## BaIrO3 [C2/c]
r2SCAN results
absorption cross section per particle volume (C_abs/V) for a small sphere immersed in water, 400 to 700 nm: 9.7 μm²/μm³
absorption cross section per particle volume (C_abs/V) for a small sphere immersed in water, 700 to 1350 nm: 11 μm²/μm³

## URu2Si2 [I4/mmm]
r2SCAN results
absorption cross section per particle volume (C_abs/V) for a small sphere immersed in water, 400 to 700 nm: 14 μm²/μm³
absorption cross section per particle volume (C_abs/V) for a small sphere immersed in water, 700 to 1350 nm: 5.1 μm²/μm³

## Hf4MnIn3 [P4/mmm]
r2SCAN results
absorption cross section per particle volume (C_abs/V) for a small sphere immersed in water, 400 to 700 nm: 14 μm²/μm³
absorption cross section per particle volume (C_abs/V) for a small sphere immersed in water, 700 to 1350 nm: 6.0 μm²/μm³

## Ba3Pt2 [R-3m]
r2SCAN+rVV10 results
absorption cross section per particle volume (C_abs/V) for a small sphere immersed in water, 400 to 700 nm: 17 μm²/μm³
absorption cross section per particle volume (C_abs/V) for a small sphere immersed in water, 700 to 1350 nm: 15 μm²/μm³

## Sr2Ag2In [P4/mbm]
r2SCAN results
absorption cross section per particle volume (C_abs/V) for a small sphere immersed in water, 400 to 700 nm: 33 μm²/μm³
absorption cross section per particle volume (C_abs/V) for a small sphere immersed in water, 700 to 1350 nm: 7.2 μm²/μm³

## LaMgAgGa [F-43m]
r2SCAN results
absorption cross section per particle volume (C_abs/V) for a small sphere immersed in water, 400 to 700 nm: 17 μm²/μm³
absorption cross section per particle volume (C_abs/V) for a small sphere immersed in water, 700 to 1350 nm: 4.1 μm²/μm³

## MgAg2ZnIn [P3m1]
r2SCAN results
absorption cross section per particle volume (C_abs/V) for a small sphere immersed in water, 400 to 700 nm: 11 μm²/μm³
absorption cross section per particle volume (C_abs/V) for a small sphere immersed in water, 700 to 1350 nm: 7.6 μm²/μm³

## HoPdGa2 [Cmcm]
r2SCAN results
absorption cross section per particle volume (C_abs/V) for a small sphere immersed in water, 400 to 700 nm: 17 μm²/μm³
absorption cross section per particle volume (C_abs/V) for a small sphere immersed in water, 700 to 1350 nm: 5.7 μm²/μm³

## CaMnN3 [Cmcm]
r2SCAN results
absorption cross section per particle volume (C_abs/V) for a small sphere immersed in water, 400 to 700 nm: 22 μm²/μm³
absorption cross section per particle volume (C_abs/V) for a small sphere immersed in water, 700 to 1350 nm: 7.0 μm²/μm³

## Ag5Au6Sn [Immm]
r2SCAN results
absorption cross section per particle volume (C_abs/V) for a small sphere immersed in water, 400 to 700 nm: 27 μm²/μm³
absorption cross section per particle volume (C_abs/V) for a small sphere immersed in water, 700 to 1350 nm: 1.7 μm²/μm³

## Sc4O [Pm-3m]
r2SCAN results
absorption cross section per particle volume (C_abs/V) for a small sphere immersed in water, 400 to 700 nm: 24 μm²/μm³
absorption cross section per particle volume (C_abs/V) for a small sphere immersed in water, 700 to 1350 nm: 6.9 μm²/μm³

## BaCa5Ag6 [Cmmm]
r2SCAN results
absorption cross section per particle volume (C_abs/V) for a small sphere immersed in water, 400 to 700 nm: 36 μm²/μm³
absorption cross section per particle volume (C_abs/V) for a small sphere immersed in water, 700 to 1350 nm: 10 μm²/μm³

## Pd7CuSb2 [I4/mmm]
r2SCAN results
absorption cross section per particle volume (C_abs/V) for a small sphere immersed in water, 400 to 700 nm: 19 μm²/μm³
absorption cross section per particle volume (C_abs/V) for a small sphere immersed in water, 700 to 1350 nm: 5.3 μm²/μm³

## Au(SeH)Se [C2/m]
r2SCAN+rVV10 results
absorption cross section per particle volume (C_abs/V) for a small sphere immersed in water, 400 to 700 nm: 11 μm²/μm³
absorption cross section per particle volume (C_abs/V) for a small sphere immersed in water, 700 to 1350 nm: 1.4 μm²/μm³

## Na4AuTl [Fmmm]
r2SCAN results
absorption cross section per particle volume (C_abs/V) for a small sphere immersed in water, 400 to 700 nm: 33 μm²/μm³
absorption cross section per particle volume (C_abs/V) for a small sphere immersed in water, 700 to 1350 nm: 5.4 μm²/μm³

## Mo5B2P [I4/mcm]
r2SCAN results
absorption cross section per particle volume (C_abs/V) for a small sphere immersed in water, 400 to 700 nm: 16 μm²/μm³
absorption cross section per particle volume (C_abs/V) for a small sphere immersed in water, 700 to 1350 nm: 2.4 μm²/μm³